Computed values

junction between Ge and Al$_{0.5}$Ga$_{0.5}$As$_{0.5}$P$_{0.5}$, coherently strained to (110)-oriented GaAs / HSE06+SOC / hole barrier from the first layer into the second: 1.07 eV / theoretical first layer's gap: 0.711 eV / theoretical second layer's gap: 1.98 eV
junction between AlP and In$_{0.5}$Al$_{0.25}$Ga$_{0.25}$P, coherently strained to (001)-oriented GaAs / HSE06+SOC / hole barrier from the first layer into the second: -0.261 eV / theoretical first layer's gap: 1.89 eV
junction between In$_{0.125}$Al$_{0.4375}$Ga$_{0.4375}$As and In$_{0.5625}$Al$_{0.4375}$P, coherently strained to (001)-oriented In$_{0.5625}$Al$_{0.4375}$P / HSE06+SOC / hole barrier from the first layer into the second: 0.506 eV / theoretical first layer's gap: 1.71 eV
junction between In$_{0.4375}$Al$_{0.5625}$P and ZnSe, coherently strained to (110)-oriented Ge / HSE06+SOC / hole barrier from the first layer into the second: 0.207 eV / theoretical first layer's gap: 2.20 eV / theoretical second layer's gap: 2.32 eV
junction between CaZr$_{0.5}$Ge$_{0.5}$O$_3$ and AgNbO$_3$, coherently strained to (001)-oriented CaZr$_{0.5}$Ge$_{0.5}$O$_3$ / a dielectric-dependent hybrid+SOC / hole barrier from the first layer into the second: -1.60 eV / theoretical first layer's gap: 6.66 eV / theoretical second layer's gap: 2.06 eV
junction between BiAlO$_3$ and NaSbO$_3$, coherently strained to (001)-oriented NdGaO$_3$ / a dielectric-dependent hybrid+SOC / hole barrier from the first layer into the second: 1.30 eV / theoretical first layer's gap: 2.88 eV / theoretical second layer's gap: 3.60 eV
junction between Zn$_{0.5}$Cd$_{0.5}$S and In$_{0.375}$Al$_{0.625}$P, coherently strained to (110)-oriented GaAs / HSE06+SOC / hole barrier from the first layer into the second: -0.773 eV / theoretical first layer's gap: 2.54 eV / theoretical second layer's gap: 2.19 eV
junction between PbTi$_{0.25}$Ge$_{0.75}$O$_3$ and NaSbO$_3$, coherently strained to (001)-oriented LaAl$_{0.5}$Ga$_{0.5}$O$_3$ / a dielectric-dependent hybrid+SOC / hole barrier from the first layer into the second: 1.89 eV / theoretical first layer's gap: 2.75 eV / theoretical second layer's gap: 3.76 eV
junction between SrHfO$_3$ and SrZr$_{0.5}$Hf$_{0.5}$O$_3$, coherently strained to (001)-oriented SrZr$_{0.5}$Hf$_{0.5}$O$_3$ / a dielectric-dependent hybrid+SOC / hole barrier from the first layer into the second: 0.0165 eV / theoretical first layer's gap: 6.44 eV / theoretical second layer's gap: 6.17 eV
Hg0.5Zn0.5Se/In0.4375Ga0.5625As on InP(110) / HSE06+SOC / hole barrier from the first layer into the second: -0.498 eV / theoretical first layer's gap: 0.850 eV / theoretical second layer's gap: 0.601 eV
junction between PbHf$_{0.5}$Ge$_{0.5}$O$_3$ and NaSbO$_3$, coherently strained to (001)-oriented LSAT / a dielectric-dependent hybrid+SOC / hole barrier from the first layer into the second: 1.80 eV / theoretical first layer's gap: 3.13 eV / theoretical second layer's gap: 3.63 eV
In0.375Ga0.625N/In0.125Ga0.875N on In0.375Ga0.625N(10−10) / HSE06+SOC (remark: this method failed a lab check: barrier for holes) / hole barrier from the first layer into the second: -0.0221 eV
junction between La$_{0.5}$Bi$_{0.5}$ScO$_3$ and CaSnO$_3$, coherently strained to (001)-oriented GdScO$_3$ / a dielectric-dependent hybrid+SOC / hole barrier from the first layer into the second: 1.64 eV / theoretical first layer's gap: 3.79 eV / theoretical second layer's gap: 4.95 eV
junction between In$_{0.9375}$Al$_{0.0625}$As$_{0.3125}$P$_{0.6875}$ and ZnSe$_{0.25}$Te$_{0.75}$, coherently strained to (110)-oriented InP / HSE06+SOC / hole barrier from the first layer into the second: -0.152 eV / theoretical first layer's gap: 1.17 eV / theoretical second layer's gap: 1.89 eV
CaSnO3/PbTiO3 on GdScO3(001) / a dielectric-dependent hybrid+SOC / hole barrier from the first layer into the second: -1.89 eV / theoretical first layer's gap: 4.95 eV / theoretical second layer's gap: 2.42 eV
junction between LaAl$_{0.25}$Lu$_{0.75}$O$_3$ and KNb$_{0.5}$Sb$_{0.5}$O$_3$, coherently strained to (001)-oriented KNb$_{0.5}$Sb$_{0.5}$O$_3$ / a dielectric-dependent hybrid+SOC / hole barrier from the first layer into the second: 0.856 eV / theoretical first layer's gap: 6.34 eV / theoretical second layer's gap: 4.53 eV